a-SiMgTaOx (Si:Mg:Ta = 58:33:9) was studied in HSE (remark: a learned potential made the glass), where its computed band gap Eg including band-tail states equals 5.06 eV.
Within HSE, amorphous Si82La10Ta8 oxide (remark: a learned potential made the glass) is found to have a computed band gap Eg including band-tail states of 5.82 eV.
amorphous Si70La16Al14 oxide was studied in r²SCAN (remark: a learned potential made the glass), where its computed band gap Eg including band-tail states equals 4.63 eV.
Within r²SCAN, a-Si-Sc-O-N (cation ratio Si:Sc = 89:11, N/(N+O) = 0.3) (remark: a learned potential made the glass) is found to have a computed band gap Eg including band-tail states of 3.64 eV.
Within HSE, amorphous silicon lanthanum oxide (La/(Si+La) = 0.17) (remark: a learned potential made the glass) is found to have a computed band gap Eg including band-tail states of 6.00 eV.
Within HSE, a-Si-Ti-O-N (cation ratio Si:Ti = 91:9, N/(N+O) = 0.1) (remark: a learned potential made the glass) is found to have a computed band gap Eg including band-tail states of 3.86 eV.
a-SiTaOx (Si:Ta = 61:39) was studied in HSE (remark: a learned potential made the glass), where its computed band gap Eg including band-tail states equals 5.31 eV.
a-AlSiLaOx (Al:Si:La = 50:37:13) was studied in HSE (remark: a learned potential made the glass), where its computed band gap Eg including band-tail states equals 5.72 eV.
Within HSE, a-SiLaAlOx (Si:La:Al = 61:23:16) (remark: a learned potential made the glass) is found to have a computed band gap Eg including band-tail states of 5.68 eV.
a-SiAlOx (Si:Al = 57:43) was studied in HSE (remark: a learned potential made the glass), where its computed band gap Eg including band-tail states equals 5.78 eV.
a-SiLaAlOx (Si:La:Al = 50:37:13) was studied in HSE (remark: a learned potential made the glass), where its computed band gap Eg including band-tail states equals 5.76 eV.
amorphous Si70La30 oxide was studied in HSE (remark: a learned potential made the glass), where its computed band gap Eg including band-tail states equals 5.97 eV.
a-Si-Sr-Ta-O-N (cation ratio Si:Sr:Ta = 39:39:22, N/(N+O) = 0.23) was studied in r²SCAN (remark: a learned potential made the glass), where its computed band gap Eg including band-tail states equals 3.03 eV.
Within HSE, a-SiAlOx (Si:Al = 66:34) (remark: a learned potential made the glass) is found to have a computed band gap Eg including band-tail states of 5.77 eV.
a-LaSiAlOx (La:Si:Al = 50:30:20) was studied in HSE (remark: a learned potential made the glass), where its computed band gap Eg including band-tail states equals 5.57 eV.
a-AlSiScOx (Al:Si:Sc = 50:35:15) was studied in HSE (remark: a learned potential made the glass), where its computed band gap Eg including band-tail states equals 5.64 eV.
Within HSE, amorphous aluminum yttrium oxide (Al0.66Y0.34O1.5) (remark: a learned potential made the glass) is found to have a computed band gap Eg including band-tail states of 5.27 eV.
a-AlSiTaOx (Al:Si:Ta = 69:25:6) was studied in HSE (remark: a learned potential made the glass), where its computed band gap Eg including band-tail states equals 5.48 eV.
amorphous La51Si49 oxide was studied in HSE (remark: a learned potential made the glass), where its computed band gap Eg including band-tail states equals 5.71 eV.